DFT results

Compound	Space group	Theory	Formation energy [eV/atom]
InGaO₃	R3	MACE-MPA-0+D3(BJ) (machine-learned potential)	-1.8
InGaAs₂	P3m1	PET-OMat-S (machine-learned potential)	-0.3